Simulation summary

Crystal & Space group & Method & Result \\
\hline
Tl2SnO3 & Pnma & r²SCAN & hole effective mass along b 0.32 m₀; hole effective mass along [100] 1.9 m₀; effective hole mass along the crystallographic c axis 2.5 m₀ \\
ordered In2.5Ga0.5Bi & Pbam, no. 55 & r²SCAN+rVV10 & lightness in the CIE L*a*b* color space 93; CIE 1976 a* coordinate 0.00; CIE 1976 b* coordinate 0.00; C* 0.00 \\
FeVSe4 & Cm & HSE & theoretical energy band gap 0.00 eV \\
CuCoF4 & Cmmm, no. 65 & r²SCAN+U & CBM effective mass 2.30 m₀ \\
C18H14Te & C2/c & r²SCAN+rVV10 & electron DOS mass m_de 7.4 m₀; effective conduction band density of states (300 K) 5.1e+20 cm^-3; spacing of the two lowest CBs 0.00 eV; effective mass of holes 3.1 m₀; valence band DOS mass 3.3 m₀; valence band effective density of states N_v at 300 K 1.5e+20 cm^-3 \\
HfMnGa2 & P4/mmm & r²SCAN & magnitude of the spin contribution to the manganese magnetic moment in the presence of SOC 3.69 Bohr magnetons \\
C6H3Cl2OTl & C2 & r²SCAN+rVV10 & energy above the convex hull 351 meV atom⁻¹; cohesive energy per atom 4.91 eV atom⁻¹; theoretical density 3.20 g cm⁻³; formation energy E_f calculated with spin–orbit coupling (SOC) -0.196 eV atom⁻¹ \\
ZnSbAsO6 & P-31c, no. 163 & r²SCAN & zz component of the Zn electric-field-gradient tensor in its principal axis system -0.41 ×10²¹ V/m²; (V_xx − V_yy)/V_zz at the Zn site 0.00; absolute value of eQV_zz/h at the zinc nucleus 1.21 MHz; max. NQR freq. (Zn) 0.362 MHz; zz component of the Sb electric-field-gradient tensor in its principal axis system 7.12 ×10²¹ V/m²; (V_xx − V_yy)/V_zz at the Sb site 0.00 \\
CsLiHfF6 & P-31c & r²SCAN & electron DOS mass m_de 0.60 m₀; effective conduction band density of states (300 K) 1.2e+19 cm^-3; spacing of the two lowest CBs 0.47 eV; effective mass of holes 4.4 m₀; valence band DOS mass 3.6 m₀; valence band effective density of states N_v at 300 K 1.7e+20 cm^-3 \\
TaOSe & P2_1/c, no. 14 & r²SCAN+rVV10 & in-plane m_e* 0.35 m₀; electron DOS mass m_de 0.52 m₀; effective conduction band density of states (300 K) 9.3e+18 cm^-3; spacing of the two lowest CBs 1.32 eV; effective mass of holes 1.3 m₀; hole eff. mass (in-plane) 1.0 m₀ \\
CaSiF6·2H2O & P2_1/c, no. 14 & r²SCAN & C44 30.5 GPa; C55 23.7 GPa; C66 17.1 GPa; C15 1.9 GPa; C25 2.2 GPa; C35 4.3 GPa \\
ScTi2PtN & I4/mcm, no. 140 & r²SCAN & lightness in the CIE L*a*b* color space 77; CIE 1976 a* coordinate 3; CIE 1976 b* coordinate 9; C* 10 \\
Na2CoSe2 & Ibam, no. 72 & HSE & theoretical energy band gap 3.00 eV \\
K3GdSb2O6 & P-3m1 & r²SCAN shifted to the HSE06 gap & long-wavelength refractive index 1.86; clamped-ion dielectric permittivity ε(∞) 3.47; index of refraction at 589 nm 1.92; Δn (long-wavelength limit) 0.075; birefringence value (Δn) at λ = 589 nm 0.094; Abbe number V_d 21 \\
C4H6CoO6 & P21/c & r²SCAN+U+rVV10 & zz component of the Co electric-field-gradient tensor in its principal axis system 11.2 ×10²¹ V/m²; (V_xx − V_yy)/V_zz at the Co site 0.33; absolute value of eQV_zz/h at the cobalt nucleus 114 MHz; max. NQR freq. (Co) 24.1 MHz \\
Na3SnCl6 & R3, no. 146 & r²SCAN+rVV10 & E_f -1.72 eV atom⁻¹ \\